HSE06 predicts that Al_Zr near the a-ZrO2/a-Al2O3 interface (2.7 Å from interface 1 in a-ZrO2, coordinated by 8 O) (remark: one site in one model; a metastable level; includes a wider rearrangement of the stack; involves a charge at which the stack's own anions bond to each other; this method missed its lab check) has a transition level above valence band of amorphous ZrO2 (+1/0) of 1.94 eV, a transition level below conduction band of amorphous ZrO2 (+1/0) of 3.12 eV, a transition level above valence band of amorphous Al2O3 (+1/0) of 1.98 eV and a transition level below conduction band of amorphous Al2O3 (+1/0) of 3.46 eV.